Task: estimate the PBE0-1/3 result for Pb2Sn2SeS2Te in Amm2 (remark: doubtful: it includes the strain energy of another functional's geometry).
Answer: energy of mixing from Pb2Sn2S3Te and Pb2Sn2Se3Te in the Amm2 structure 4.865 meV/atom